First-principles data

r2SCAN with a full core hole run on amorphous indium gallium zinc oxide with an atomic ratio of In:Ga:Zn = 2:1:2, O atom (of those within 4 Å) whose 1s level changes most at an O vacancy (charge +2) (remark: such values missed their lab check; a learned potential made the glass; some sites include a lasting rearrangement of the glass) finished: dispersion (1 s.d.) of oxygen K-edge X-ray absorption centroids across 31 sites = 0.23 eV, E_centroid (O K-edge XAS, 528–548 eV, 1 eV broadening, calibrated to expt. ZnO peak, avg. of the 3 sites bonded to 2 In + 1 Ga) = 538.55 eV, centroid of the O K-edge X-ray absorption spectrum between 528 and 548 eV, broadened by 1 eV, aligned to the experimental peak of ZnO and averaged over the 5 sites where O is coordinated by 2 In, 1 Ga and 1 Zn = 538.33 eV, E_centroid (O K-edge XAS, 528–548 eV, 1 eV broadening, calibrated to expt. ZnO peak, avg. of the 3 sites bonded to 2 In + 2 Zn) = 538.29 eV, E_centroid (O K-edge XAS, 528–548 eV, 1 eV broadening, calibrated to expt. ZnO peak, avg. of the 3 sites bonded to 3 In + 1 Zn) = 538.42 eV, centroid of the O K-edge X-ray absorption spectrum between 528 and 548 eV, broadened by 1 eV, aligned to the experimental peak of ZnO and averaged over the 4 sites where O is coordinated by 1 In, 1 Ga and 1 Zn = 538.51 eV
r2SCAN with half a core hole run on amorphous InGaZnO4 (cooled at 270 K/ps), random O atom, defect-free (remark: such values missed their lab check; a learned potential made the glass) finished: dispersion (1 s.d.) of oxygen K-edge X-ray absorption centroids across 64 sites = 0.31 eV, E_centroid (O K-edge XAS, 528–548 eV, 1 eV broadening, calibrated to expt. ZnO peak, avg. of the 3 sites bonded to 2 Ga + 1 Zn) = 539.02 eV, normalized first moment of the O K-edge absorption spectrum over 528–548 eV (1 eV broadening, calibrated to the measured ZnO peak, 4-site average for O bound to 3 Ga) = 539.16 eV, E_centroid (O K-edge XAS, 528–548 eV, 1 eV broadening, calibrated to expt. ZnO peak, avg. of the 8 sites bonded to 2 In + 1 Ga) = 538.69 eV, centroid of the O K-edge X-ray absorption spectrum between 528 and 548 eV, broadened by 1 eV, aligned to the experimental peak of ZnO and averaged over the 3 sites where O is coordinated by 2 In, 1 Ga and 1 Zn = 538.62 eV, E_centroid (O K-edge XAS, 528–548 eV, 1 eV broadening, calibrated to expt. ZnO peak, avg. of the 3 sites bonded to 2 In + 2 Zn) = 538.53 eV